DFT results

Ti2WTaC4 in C2/m by PET-OMat-S (machine-learned potential) (remark: without LO-TO splitting) -> highest zone-center phonon 708 cm-1